HSE06 ΔSCF on r²SCAN+rVV10 geometries predicts that an Al atom (bonded to 3 N, and to 3 O of the surface) of intact adsorbed Al(NMe2)3 on pristine α-Al2O3(0001) (surface coverage 0.73 nm⁻²) (remark: its lab check passed, but had no case like this; partly dissociated, with a bond stretched by over 18%) has a core-level Al 2p3/2 binding-energy shift (relative to the substrate's own line) of 1.21 eV.